When the reaction NiCp(NO)* → Ni(Cp)* + NO* on Al-terminated NiAl(100) is calculated with optB88-vdW//rev-vdW-DF2 (remark: the same calculation in rev-vdW-DF2 missed its lab check; an adsorbate's ring lies on the surface, and has nearly left its metal; it probably has a faster way to split; no saddle, as the path falls straight to the products; the top lies below the separated reactants or products), the Ea along the proposed path (from the adsorbed reactant) is -0.02 eV. We ran optB88-vdW//rev-vdW-DF2 on the reaction MoO2Cl2* → MoOCl2* + O* on Mo(321) precovered with 12.6 NH per nm² (1.11 nm² cell) (remark: the same calculation in rev-vdW-DF2 missed its lab check on clean surfaces' barriers; a bond is so stretched that an adsorbate may be little more than its pieces; it may split as it lands; the barrier may be far too high, as the path may not begin at the reactant's lowest pose; the layer rearranges into a higher form than its reference, and a lower one may exist; the barrier may be far too high, as the top wasn't joined to the reactant; no saddle, as the path falls straight to the products) and found that its Ea along the proposed path (from the adsorbed reactant) is 0.64 eV. When the reaction Al(CH3CH(CH2)CH3)(CH3)* → Al(CH3CH(CH2)CH3)* + CH3* on Al-terminated D023-ZrAl3(110) is calculated with rev-vdW-DF2 (remark: this method missed its lab check; no saddle, as the path falls straight to the products; the top lies below the separated reactants or products), the Ea along the proposed path (from the adsorbed reactant) is -0.02 eV.